Simulation summary

formula; space group; case; method; energy relative to the unstrained cell [meV/atom]; mean in-plane stress, positive in tension [GPa]
In₂MgSe₂Te₂; C2; -1.2% equibiaxial strain in (001); SevenNet-0 (machine-learned potential); 1.578; -0.634
AlAs₂Ga₂P; Imm2; -2% equibiaxial strain in (010); LDA; 9.198; -3.452